First-principles data

DFT (PBEsol) run on perovskite-type SrTiO₃ in which tantalum replaces 1 of the titanium atoms and nitrogen replaces 1 of the oxygen atoms in 8 formula units, lowest-energy configuration found, zero stress, space group P1, pseudocubic axes a ≤ b ≤ c, single-domain response at 0 K and constant strain (remark: the same calculation in r2SCAN+rVV10 missed its lab check; a very soft mode makes the permittivity uncertain along one axis; the cell is polar, so this may be a frozen ferroelectric's response; omits the quantum motion that keeps real SrTiO3 non-polar) finished: directionally averaged static relative permittivity εr = 201, a-axis static dielectric constant = 279, total (electronic + ionic) dielectric constant along b = 216, εc(0) = 107
HSE06 hybrid DFT run on monoclinic Hf₀.₅Zr₀.₅O₂, space group P21/c, with Gd on 6.25% and Ta on 6.25% of cation sites, fully relaxed Hf₁₄Zr₁₄Gd₂Ta₂O₆₄ supercell, one special quasi-random structure finished: mean strain-clamped static permittivity, electronic plus ionic = 18.9, minimum principal value of the static relative permittivity tensor at fixed strain = 15.7, intermediate principal clamped static permittivity ε^S = 19.5, largest principal static εr at constant strain = 21.3
HSE06 hybrid DFT run on polar orthorhombic (Pca2_1) ZrO₂, Al on 3.12% of cation sites, Ga on 3.12% of cation sites, compensating O vacancies on 1.56% of O sites, fully relaxed Zr₃₀AlGaO₆₃ supercell, one special quasi-random structure finished: mean strain-clamped static permittivity, electronic plus ionic = 27.4, κ along the long axis a (static, fixed strain) = 20.8, ε22^S (static) = 28.0, static dielectric tensor component ε33 at fixed strain, with 3 along the polar axis c = 33.5
HSE06 hybrid DFT run on tetragonal P42/nmc phase of HfO₂ with W substituting on 12.5% of the cation sublattice, charge-balanced by vacancies on 6.25% of the cation sites, fully relaxed Hf₂₆W₄O₆₄ supercell, one special quasi-random structure (remark: the same calculation in r2SCAN+rVV10 missed its lab check; the tetragonal cell is distorted, and is tetragonal only on average) finished: mean strain-clamped static permittivity, electronic plus ionic = 26.6, minimum principal value of the static relative permittivity tensor at fixed strain = 23.8, intermediate principal clamped static permittivity ε^S = 26.7, largest principal static εr at constant strain = 29.1
r2SCAN meta-GGA run on Lu/Ta co-substituted Pca2₁ HfO₂ (Lu on 6.25% of cation sites, Ta on 6.25% of cation sites), fully relaxed Hf₂₈Lu₂Ta₂O₆₄ supercell, one special quasi-random structure finished: mean strain-clamped static permittivity, electronic plus ionic = 22.1, κ along the long axis a (static, fixed strain) = 19.6, ε22^S (static) = 24.4, static dielectric tensor component ε33 at fixed strain, with 3 along the polar axis c = 22.4
DFT-LDA run on polar orthorhombic ZrO₂ (space group 29) with cation-site Ga at 6.25% and compensating O vacancies on 1.56% of the O sublattice, (111) film, -1% epitaxial strain, one Zr₃₀Ga₂O₆₃ SQS supercell (remark: not checked against measurements; the polar phase is strongly distorted) finished: mean strain-clamped static permittivity, electronic plus ionic = 38.7, static relative permittivity εr along the film normal at constant strain = 34.2, tr(ε∞)/3 = 5.40, κ along the long axis a (static, fixed strain) = 21.1, ε22^S (static) = 32.3, static dielectric tensor component ε33 at fixed strain, with 3 along the polar axis c = 62.8
DFT-LDA run on tetragonal (P42/nmc) Hf₀.₅Zr₀.₅O₂ doped with Si on 6.25% of the cation sites, plus uncompensated vacancies on 3.12% of the O sites, fully relaxed Hf₁₅Zr₁₅Si₂O₆₂ supercell, one special quasi-random structure (remark: the same calculation in r2SCAN+rVV10 missed its lab check) finished: mean strain-clamped static permittivity, electronic plus ionic = 35.4, minimum principal value of the static relative permittivity tensor at fixed strain = 20.2, intermediate principal clamped static permittivity ε^S = 37.5, largest principal static εr at constant strain = 48.3
r2SCAN+rVV10 run on monoclinic Hf₀.₅Zr₀.₅O₂, space group P21/c, with Al on 9.38% and P on 9.38% of cation sites, fully relaxed Hf₁₃Zr₁₃Al₃P₃O₆₄ supercell, one special quasi-random structure finished: mean strain-clamped static permittivity, electronic plus ionic = 18.8, minimum principal value of the static relative permittivity tensor at fixed strain = 15.7, intermediate principal clamped static permittivity ε^S = 18.7, largest principal static εr at constant strain = 22.0
HSE06 hybrid DFT run on polar orthorhombic (Pca2_1) HfO₂, Al on 6.25% of cation sites, Si on 3.12% of cation sites, compensating O vacancies on 1.56% of O sites, fully relaxed Hf₂₉Al₂SiO₆₃ supercell, one special quasi-random structure (remark: the polar phase is strongly distorted) finished: mean strain-clamped static permittivity, electronic plus ionic = 25.4, κ along the long axis a (static, fixed strain) = 18.5, ε22^S (static) = 25.7, static dielectric tensor component ε33 at fixed strain, with 3 along the polar axis c = 32.1
r2SCAN meta-GGA run on strontium-doped monoclinic ZrO₂ (P21/c) with a dopant cation fraction of 6.25%, compensating oxygen vacancies at a site fraction of 3.12% and the dopants filling neighboring cation planes one by one along the polar phase's c direction, relaxed lattice, Zr₃₀Sr₂O₆₂ simulation cell finished: mean strain-clamped static permittivity, electronic plus ionic = 19.9, minimum principal value of the static relative permittivity tensor at fixed strain = 17.3, intermediate principal clamped static permittivity ε^S = 20.5, largest principal static εr at constant strain = 22.0
r2SCAN meta-GGA run on Pca2_1 ZrO₂:La with 6.25% La on the cation sublattice and 1.56% compensating plus 3.12% uncompensated V_O on the O sublattice, fully relaxed Zr₃₀La₂O₆₁ supercell, one special quasi-random structure (remark: not checked against measurements; the gap is narrow, which makes responses unsure) finished: mean strain-clamped static permittivity, electronic plus ionic = 27.4, tr(ε∞)/3 = 5.79, κ along the long axis a (static, fixed strain) = 22.8, ε22^S (static) = 28.4, static dielectric tensor component ε33 at fixed strain, with 3 along the polar axis c = 31.1
r2SCAN+rVV10 run on tetragonal (P42/nmc) Hf0.5Zr0.5O2 with Mn on 3.12% of the cation sites and compensating vacancies on 1.56% of the O sites, stress-free, one quasi-random Zr16Hf15MnO63 cell (remark: this method missed its lab check) finished: mean strain-clamped static permittivity, electronic plus ionic = 60.4, minimum principal value of the static relative permittivity tensor at fixed strain = 18.9, intermediate principal clamped static permittivity ε^S = 71.8, largest principal static εr at constant strain = 90.5
DFT-LDA run on monoclinic P21/c ZrO₂ doped with 6.25% Ti on the cation sites, in-plane lattice fixed to the polar phase's (111) plane at -1% biaxial strain, most stable orientation of this phase, one Zr₃₀Ti₂O₆₄ special quasirandom structure (remark: not checked against measurements; the monoclinic phase is strongly distorted) finished: mean strain-clamped static permittivity, electronic plus ionic = 24.6, static relative permittivity perpendicular to the film, strain fixed, long axis ~55° and twofold axis ~55° from the normal, normal in its acute angle = 22.7, tr(ε∞)/3 = 5.39, minimum principal value of the static relative permittivity tensor at fixed strain = 17.8, intermediate principal clamped static permittivity ε^S = 24.0, largest principal static εr at constant strain = 31.9
r2SCAN+rVV10 run on Hf₀.₅Zr₀.₅O₂:Gd (6.25 cat%) in the monoclinic P21/c phase with compensating V_O on 1.56% of sites, in-plane lattice fixed to the polar phase's (001) plane at +3% biaxial strain, most stable orientation of this phase, one Hf₁₅Zr₁₅Gd₂O₆₃ special quasirandom structure (remark: not checked against measurements) finished: mean strain-clamped static permittivity, electronic plus ionic = 18.7, static permittivity normal to the film at fixed strain, with its long axis in the film's plane and its twofold axis in the film's plane = 20.4, tr(ε∞)/3 = 4.64, minimum principal value of the static relative permittivity tensor at fixed strain = 16.3, intermediate principal clamped static permittivity ε^S = 19.5, largest principal static εr at constant strain = 20.4
DFT (PBEsol) run on rock-salt MgO, (001) film clamped to the lattice of NbN, space group I4/mmm, pseudocubic axes a ≤ b, single domain at 0 K and fixed strain (remark: not checked against measurements; r2SCAN+rVV10 misses the rise in permittivity seen in real (Be,Mg)O films) finished: directionally averaged static relative permittivity εr = 14.6, static εr perpendicular to the film surface = 7.49, a-axis static dielectric constant = 18.2, total (electronic + ionic) dielectric constant along b = 18.2, εc(0) = 7.49
DFT-LDA run on rutile phase of TiO₂, P42/mnm film in (001) orientation, strained toward IrO₂ by 25% of the lattice mismatch, ideal rutile axes labeled so that a ≤ b, one domain, fixed lattice vectors, T = 0 K (remark: the same calculation in r2SCAN+rVV10 missed its lab check; functionals disagree over twofold along one direction; undoped rutile TiO2 comes out much too soft) finished: directionally averaged static relative permittivity εr = 208, static εr perpendicular to the film surface = 281, a-axis static dielectric constant = 171, total (electronic + ionic) dielectric constant along b = 171, εc(0) = 281
DFT-LDA run on polar orthorhombic (Pca2_1) ZrO₂, Y on 6.25% of cation sites, Ce on 3.12% of cation sites, compensating O vacancies on 1.56% of O sites, fully relaxed Zr₂₉Y₂CeO₆₃ supercell, one special quasi-random structure finished: mean strain-clamped static permittivity, electronic plus ionic = 26.1, κ along the long axis a (static, fixed strain) = 21.9, ε22^S (static) = 27.0, static dielectric tensor component ε33 at fixed strain, with 3 along the polar axis c = 29.3
DFT (PBEsol) run on perovskite LaScO3, (111) film at +2% biaxial strain, space group P21/c, pseudocubic axes a ≤ b ≤ c, single domain at 0 K and fixed strain (remark: not checked against measurements) finished: directionally averaged static relative permittivity εr = 34.0, static εr perpendicular to the film surface = 33.4, a-axis static dielectric constant = 32.9, total (electronic + ionic) dielectric constant along b = 32.9, εc(0) = 36.1
HSE06 hybrid DFT run on La,Al-codoped m-Hf₀.₅Zr₀.₅O₂ (P21/c), 3.12% La and 3.12% Al per cation site, compensating V_O on 1.56% of O sites, fully relaxed Hf₁₅Zr₁₅LaAlO₆₃ supercell, one special quasi-random structure finished: mean strain-clamped static permittivity, electronic plus ionic = 19.0, minimum principal value of the static relative permittivity tensor at fixed strain = 16.4, intermediate principal clamped static permittivity ε^S = 19.9, largest principal static εr at constant strain = 20.7
DFT (PBEsol) run on P42/nmc-phase ZrO₂ whose cation sites are 6.25% Ca and whose O sites are 3.12% vacant, the vacancies compensating the dopant, in-plane lattice fixed to the polar phase's (111) plane at -2% biaxial strain, most stable orientation of this phase, one Zr₃₀Ca₂O₆₂ special quasirandom structure (remark: the same calculation in r2SCAN+rVV10 missed its lab check; the tetragonal cell is distorted, and is tetragonal only on average) finished: mean strain-clamped static permittivity, electronic plus ionic = 38.6, static κ normal to the film at fixed strain, fourfold axis about 55° off the film normal = 40.8, minimum principal value of the static relative permittivity tensor at fixed strain = 27.6, intermediate principal clamped static permittivity ε^S = 39.8, largest principal static εr at constant strain = 48.4
r2SCAN meta-GGA run on monoclinic polymorph of Hf₀.₅Zr₀.₅O₂ (space group P21/c), in-plane lattice fixed to the polar phase's (011) plane at +3% biaxial strain, most stable orientation of this phase, one Hf₁₆Zr₁₆O₆₄ special quasirandom structure (remark: not checked against measurements) finished: mean strain-clamped static permittivity, electronic plus ionic = 21.0, static permittivity normal to the film (at fixed strain, with its long axis at about 45° to the film's normal, its twofold axis in the film's plane and the normal within its obtuse angle) = 21.6, tr(ε∞)/3 = 4.90, minimum principal value of the static relative permittivity tensor at fixed strain = 17.6, intermediate principal clamped static permittivity ε^S = 22.4, largest principal static εr at constant strain = 23.1
r2SCAN+rVV10 run on polar orthorhombic HfO₂ (space group 29) with cation-site Y at 6.25% and compensating O vacancies on 1.56% of the O sublattice, (111) film, -1% epitaxial strain, one Hf₃₀Y₂O₆₃ SQS supercell (remark: not checked against measurements) finished: mean strain-clamped static permittivity, electronic plus ionic = 20.4, static relative permittivity εr along the film normal at constant strain = 20.8, tr(ε∞)/3 = 4.67, κ along the long axis a (static, fixed strain) = 18.1, ε22^S (static) = 21.6, static dielectric tensor component ε33 at fixed strain, with 3 along the polar axis c = 21.4
r2SCAN+rVV10 run on P42/nmc-phase ZrO₂ whose cation sites are 3.12% Zn and whose O sites are 1.56% vacant, the vacancies compensating the dopant, in-plane lattice fixed to the polar phase's (111) plane at +2% biaxial strain, most stable orientation of this phase, one Zr₃₁ZnO₆₃ special quasirandom structure (remark: this method missed its lab check; the tetragonal cell is distorted, and is tetragonal only on average) finished: mean strain-clamped static permittivity, electronic plus ionic = 35.5, static κ normal to the film at fixed strain, fourfold axis about 55° off the film normal = 30.0, minimum principal value of the static relative permittivity tensor at fixed strain = 20.2, intermediate principal clamped static permittivity ε^S = 38.9, largest principal static εr at constant strain = 47.3
r2SCAN meta-GGA run on polar orthorhombic (Pca21) ZrO2 with Al on 12.5% of the cation sites, Ge on 6.25% of the cation sites and compensating vacancies on 3.12% of the O sites, stress-free, one quasi-random Zr26Al4Ge2O62 cell (remark: the polar phase is strongly distorted) finished: mean strain-clamped static permittivity, electronic plus ionic = 26.1, κ along the long axis a (static, fixed strain) = 19.6, ε22^S (static) = 28.0, static dielectric tensor component ε33 at fixed strain, with 3 along the polar axis c = 30.8
DFT-LDA run on rock-salt MgO with 2 Be for Mg in 16 formula units, one quasi-random cell, (111) film clamped to the lattice of TiN, space group P1, pseudocubic axes a ≤ b ≤ c, single domain at 0 K and fixed strain (remark: the same calculation in r2SCAN+rVV10 missed its lab check; r2SCAN+rVV10 misses the rise in permittivity seen in real (Be,Mg)O films) finished: directionally averaged static relative permittivity εr = 10.0, static εr perpendicular to the film surface = 9.76, a-axis static dielectric constant = 9.72, total (electronic + ionic) dielectric constant along b = 9.76, εc(0) = 10.5
DFT (PBEsol) run on rutile TiO₂ with 3 Sc substituting for Ti and 1 Sc interstitial per 12 formula units, lowest-energy arrangement identified, unstressed, P1, a ≤ b in the ideal rutile setting, single-domain constant-strain response at 0 K (remark: the same calculation in r2SCAN+rVV10 missed its lab check; the rutile cell can't hold a distortion that may lower it; undoped rutile TiO2 comes out much too soft) finished: directionally averaged static relative permittivity εr = 56.0, a-axis static dielectric constant = 40.2, total (electronic + ionic) dielectric constant along b = 48.8, εc(0) = 78.9
HSE06 hybrid DFT run on Sc/Ta co-substituted Pca2₁ Hf₀.₅Zr₀.₅O₂ (Sc on 3.12% of cation sites, Ta on 3.12% of cation sites), fully relaxed Hf₁₅Zr₁₅ScTaO₆₄ supercell, one special quasi-random structure finished: mean strain-clamped static permittivity, electronic plus ionic = 22.9, κ along the long axis a (static, fixed strain) = 19.9, ε22^S (static) = 24.8, static dielectric tensor component ε33 at fixed strain, with 3 along the polar axis c = 24.0
r2SCAN meta-GGA run on HfO₂ in space group Pca2₁ (No. 29), (111) thin film under 0% biaxial strain (remark: not checked against measurements) finished: mean strain-clamped static permittivity, electronic plus ionic = 21.6, static relative permittivity εr along the film normal at constant strain = 21.7, tr(ε∞)/3 = 4.71, κ along the long axis a (static, fixed strain) = 19.2, ε22^S (static) = 23.7, static dielectric tensor component ε33 at fixed strain, with 3 along the polar axis c = 22.0
r2SCAN+rVV10 run on HfO₂:Gd (6.25 cat%) in the monoclinic P21/c phase with compensating V_O on 1.56% of sites, in-plane lattice fixed to the polar phase's (111) plane at +2% biaxial strain, most stable orientation of this phase, one Hf₃₀Gd₂O₆₃ special quasirandom structure (remark: not checked against measurements) finished: mean strain-clamped static permittivity, electronic plus ionic = 18.1, out-of-plane static permittivity at fixed strain, long axis about 55° and twofold axis about 55° from the film normal, with the normal inside the obtuse monoclinic angle = 18.8, tr(ε∞)/3 = 4.65, minimum principal value of the static relative permittivity tensor at fixed strain = 15.5, intermediate principal clamped static permittivity ε^S = 19.2, largest principal static εr at constant strain = 19.7
r2SCAN meta-GGA run on monoclinic (P21/c) ZrO2 with N on 1.56% of the anion sites and F on 1.56% of the anion sites, stress-free, Zr32O62NF cell finished: mean strain-clamped static permittivity, electronic plus ionic = 19.9, minimum principal value of the static relative permittivity tensor at fixed strain = 16.6, intermediate principal clamped static permittivity ε^S = 20.9, largest principal static εr at constant strain = 22.3
r2SCAN+rVV10 run on ZrO₂:Ba (3.12 cat%) in the monoclinic P21/c phase with compensating V_O on 1.56% of sites, in-plane lattice fixed to the polar phase's (001) plane at +2% biaxial strain, most stable orientation of this phase, one Zr₃₁BaO₆₃ special quasirandom structure (remark: not checked against measurements) finished: mean strain-clamped static permittivity, electronic plus ionic = 19.9, static permittivity normal to the film at fixed strain, with its long axis in the film's plane and its twofold axis in the film's plane = 22.2, tr(ε∞)/3 = 4.83, minimum principal value of the static relative permittivity tensor at fixed strain = 16.9, intermediate principal clamped static permittivity ε^S = 20.6, largest principal static εr at constant strain = 22.3
DFT-LDA run on polar orthorhombic (Pca21) Hf0.5Zr0.5O2 with Si on 6.25% of the cation sites, (001) film at -3% biaxial strain, one quasi-random Hf15Zr15Si2O64 cell (remark: not checked against measurements) finished: mean strain-clamped static permittivity, electronic plus ionic = 21.3, static relative permittivity εr along the film normal at constant strain = 23.7, tr(ε∞)/3 = 5.27, κ along the long axis a (static, fixed strain) = 18.6, ε22^S (static) = 21.5, static dielectric tensor component ε33 at fixed strain, with 3 along the polar axis c = 23.7